Computed values

Within r²SCAN-D4//PBE0-D3(BJ), the gas-phase reaction Nb(NtBu)(OtBu)3 → Nb(NtBu)(OH)(OtBu)2 + Me2C=CH2 (remark: not checked against measurements) is found to have an activation enthalpy at 298 K (one step) of 219.5 kJ/mol.

Within r²SCAN-D4//PBE0-D3(BJ), the gas-phase reaction SiMe(NMe2)3 → SiHMe(NMe2)2 + MeN=CH2 (remark: not checked against measurements) is found to have an activation enthalpy at 298 K (one step) of 312.9 kJ/mol.

Within ωB97M(2)//PBE0-D3(BJ), the gas-phase reaction BH2(OiPr) → BH3 + Me2CO (remark: not checked against measurements; the saddle lies below the separated products) is found to have an activation enthalpy at 298 K (one step) of 187.6 kJ/mol.

Within ωB97M(2)//PBE0-D3(BJ), the gas-phase reaction TiCp2Et2 → TiCp2HEt + C2H4 (remark: not checked against measurements) is found to have an activation enthalpy at 298 K (one step) of 127.8 kJ/mol.

Within ωB97M-V//PBE0-D3(BJ), the gas-phase reaction In(dmap) + H2O → In(OH) + Hdmap (dmap: 1-dimethylamino-2-propoxo) (remark: not checked against measurements; the saddle lies below the separated products; the reactants first form a complex; the barrier from the reactants' complex may be much higher) is found to have an activation enthalpy at 298 K (one step, from separated reactants) of -38.6 kJ/mol, a Gibbs energy of activation at 298 K and 1 bar (one step, from separated reactants) of 9 kJ/mol, a Gibbs energy of activation at 500 K and 1 bar (one step, from separated reactants) of 41 kJ/mol and a Gibbs energy of activation at 700 K and 1 bar (one step, from separated reactants) of 73 kJ/mol.

Within ωB97M-V//ωB97X-D3(BJ), the gas-phase protolysis MnCp2 + N2H4 → Mn(NH2NH)Cp + CpH (remark: this method missed its lab check on activation energies; the saddle lies below the separated products; a ground state's spin is unsure) is found to have an activation enthalpy at 298 K (from separated reactants, sextet path) of 71.5 kJ/mol.

Within PW6B95-D3(BJ)//ωB97X-D3(BJ), the gas-phase oxidative addition Ru(acac)2(CO) + NH3 → RuH(acac)2(NH2)(CO) (acac: acetylacetonate) (remark: the same calculation in ωB97M-V missed its lab check on activation energies) is found to have an activation enthalpy at 298 K (from separated reactants, singlet path) of 206.6 kJ/mol.

the gas-phase reaction SiCl3(NHMe) → SiHCl3 + HN=CH2 was studied in CCSD(T)//PBE0-D3(BJ) (remark: not checked against measurements), where its activation enthalpy at 298 K (one step) equals 339.0 kJ/mol.